formula, space group, case, theory, remark, p contribution to the site's PAW-sphere spin magnetisation [electrons]
monoclinic HfO2, #14, "substitutional scandium on the hafnium site complexed with a hydrogen interstitial, charge -1, spin 1/2, about C1 symmetry, nucleus: O with 4 Hf at 2.11 to 2.28 Å, 2.19 Å from the atom with the most spin", HSE06 hybrid DFT, this charge is never the stable one, 0.027